formula & case & functional & remark & total electron-impact ionization cross section at 70 eV [Å²] & total electron-impact ionization cross section at 100 eV [Å²] & total electron-impact ionization cross section at 200 eV [Å²] & total electron-impact ionization cross section at 500 eV [Å²] & total electron-impact ionization cross section at 1000 eV [Å²] \\
\hline
gaseous MgH2 & name: magnesium dihydride & binary-encounter-Bethe (BEB) theory on Hartree-Fock orbitals with an ωB97M-V threshold & not checked against measurements & 4.14 & 3.65 & 2.52 & 1.33 & 0.772 \\
gaseous GeMe3(CH2Ph) & name: (benzyl)trimethylgermane & binary-encounter-Bethe (BEB) theory on Hartree-Fock orbitals with an ωB97M-V threshold & not checked against measurements & 27.2 & 26.3 & 20.6 & 11.9 & 7.20 \\
gaseous Zn(OH)(dmap) & name: (1-dimethylamino-2-propoxo)(hydroxo)zinc & binary-encounter-Bethe (BEB) theory on Hartree-Fock orbitals with an ωB97M-V threshold & not checked against measurements & 19.9 & 20.1 & 16.9 & 10.5 & 6.59 \\
gaseous SiI4 & name: silicon tetraiodide & binary-encounter-Bethe (BEB) theory on Hartree-Fock orbitals with an ωB97M-V threshold & not checked against measurements & 22.9 & 20.8 & 15.0 & 8.15 & 4.79 \\
gaseous AuMe(CNMe) & name: methyl(methyl isocyanide)gold & binary-encounter-Bethe (BEB) theory on Hartree-Fock orbitals with an ωB97M-V threshold & not checked against measurements; Hartree-Fock's electronic state may differ from DFT's & 15.2 & 14.9 & 12.1 & 7.24 & 4.43 \\
gaseous Ge(OH)(OtBu) & name: (tert-butoxo)(hydroxo)germanium & binary-encounter-Bethe (BEB) theory on Hartree-Fock orbitals with an ωB97M-V threshold & not checked against measurements & 16.2 & 16.1 & 13.0 & 7.73 & 4.71 \\
gaseous MnMe(CO)3 & name: tricarbonyl(methyl)manganese & binary-encounter-Bethe (BEB) theory on Hartree-Fock orbitals with an ωB97M-V threshold & not checked against measurements; Hartree-Fock's electronic state may differ from DFT's; a ground state's spin is unsure & 13.4 & 13.8 & 12.0 & 7.58 & 4.75 \\
gaseous AsCl2(NEt2) & name: dichloro(diethylamino)arsine & binary-encounter-Bethe (BEB) theory on Hartree-Fock orbitals with an ωB97M-V threshold & not checked against measurements & 21.9 & 21.3 & 16.7 & 9.68 & 5.83 \\